Calculated properties

* BaMnWO6 (P312), +1% uniaxial strain along [11-20]: r²SCAN frequency of the lowest Γ-point optical mode (negative values denote imaginary frequencies) 66.89 cm-1